Formula  Space group  Theory  Result
Mg$_{3}$Co$_{2}$P$_{2}$  Cmcm  DFT (r2SCAN)  states at the Fermi level 0.31 per eV per atom
LiGaCl$_{4}$  I$\bar{4}$  r2SCAN+rVV10  quadrupole coupling size (Ga) 0.468 MHz; highest NQR line (Ga) 0.234 MHz; field gradient Vzz (Cl) 17.2 ×10²¹ V/m²; field gradient's asymmetry (Cl) 0.25; quadrupole coupling size (Cl) 33.9 MHz; highest NQR line (Cl) 17.1 MHz
Zn$_{4}$Al$_{3}$  C2/m  DFT (r2SCAN)  computed band gap 0.0 eV
CoPdP$_{2}$O$_{7}$  C2  r2SCAN+U  net moment 0.0 μB per atom